Relaxed structures from a DFT study of the gas-phase protolysis PtCl2(CO)2 + PH3 → Pt(PH2)Cl(CO)2 + HCl

They can include metastable forms and fragments. Learned potentials proposed many of the starting structures.

A free molecule (2 C, 1 Cl, 2 H, 2 O, 1 P and 1 Pt atoms, singlet), relaxed in ωB97X-D3(BJ):
9
pbc="F F F"
Pt -0.247 0.169 0.337
C -2.155 0.462 0.915
O -3.208 0.599 1.294
C -0.387 0.498 -1.502
O -0.465 0.688 -2.618
Cl 0.198 -0.357 2.537
P 2.054 -0.124 -0.005
H 2.096 -1.472 0.428
H 2.113 -0.462 -1.386
